Calculated properties

compound & case & functional & result \\
\hline
post-reaction complex for the gas-phase ligand metathesis GaH(C$_2$H$_5$)$_2$ + AlH$_3$ → GaH$_2$(C$_2$H$_5$) + AlH$_2$(C$_2$H$_5$) & multiplicity: singlet & ωB97X-D3(BJ) & Al-C internuclear distance for the bond formed in going from reactants to products 1.95 angstrom; MBO(Al–C) for the bond formed during the reaction 1.05 \\
WH(CH$_3$)$_5$ + AlH$_3$ → WH$_2$(CH$_3$)$_4$ + AlH$_2$(CH$_3$) ligand-exchange transition state in the gas phase & singlet PES & ωB97X-D3(BJ) & Al-C distance (forming bond) 2.44 angstrom; BO_Mayer(Al–C) of the forming bond 0.29 \\
the gas-phase protolysis AlH2(C2H5) + H2 → AlH3 + C2H6 & - & ωB97X-D3(BJ) & distance between the Al and C atoms of the reacting bond in the first reactant 1.95 angstrom; MBO of the reacting Al–C bond in reactant 1 1.03; Hirshfeld partial charge on the Al atom of the first reactant 0.51 e; H–H distance of the second reactant's reacting bond 0.76 angstrom; bond order (Mayer) of the second reactant's H-H bond involved in the reaction 1.00 \\
the gas-phase ligand exchange AlH(CH3)Cl + BH3 → AlH2Cl + BH2CH3 & - & ωB97X-D3(BJ) & distance between the Al and C atoms of the reacting bond in the first reactant 1.94 angstrom; MBO of the reacting Al–C bond in reactant 1 1.10; Hirshfeld partial charge on the Al atom of the first reactant 0.55 e; bond distance d(B–H) (reactant 2, reacting bond) 1.20 angstrom; Mayer bond order of the reacting B-H bond in the second reactant 0.98; net atomic charge of B in the second reactant from Hirshfeld analysis 0.18 e \\
Co(CH$_2$CHCH$_2$)(CO)$_3$ + AlH(CH$_3$)$_2$ → CoH(CO)$_3$ + Al(CH$_2$CHCH$_2$)(CH$_3$)$_2$ ligand-exchange transition state in the gas phase & singlet PES & ωB97X-V & Al-C distance (forming bond) 2.55 angstrom; BO_Mayer(Al–C) of the forming bond 0.26 \\
reactant-side complex (gas-phase insertion, AlH(CH$_3$)$_2$ + GeH$_2$ → AlH(GeH$_2$CH$_3$)(CH$_3$)) & multiplicity: singlet & ωB97X-D3(BJ) & scissile Al–C bond distance 1.95 angstrom; MBO(Al–C) for the bond broken during the reaction 1.08; Al-Ge internuclear distance for the bond formed in going from reactants to products 2.65 angstrom; MBO(Al–Ge) for the bond formed during the reaction 0.48; Ge-C internuclear distance for the bond formed in going from reactants to products 3.93 angstrom; MBO(Ge–C) for the bond formed during the reaction 0.00 \\
transition state of the gas-phase ligand exchange Ir(CH2CHCHCH2)Cp + Al(CH3)3 → Ir(CH2CHCHCH2)(CH3) + Al(CH3)2Cp & step 1 of the 2-step singlet mechanism & ωB97X-D3(BJ) & Al-C internuclear distance for the bond formed in going from reactants to products 2.45 angstrom; MBO(Al–C) for the bond formed during the reaction 0.30 \\
the gas-phase protolysis Al(CH3CH(CH3)O)(CH3)2 + CH3SH → Al(CH3CH(CH3)O)(CH3S)(CH3) + CH4 & - & ωB97X-D3(BJ) & distance between the Al and C atoms of the reacting bond in the first reactant 1.95 angstrom; MBO of the reacting Al–C bond in reactant 1 1.08; Hirshfeld partial charge on the Al atom of the first reactant 0.61 e; bond distance d(H–S) (reactant 2, reacting bond) 1.34 angstrom; Mayer bond order of the reacting H-S bond in the second reactant 0.98 \\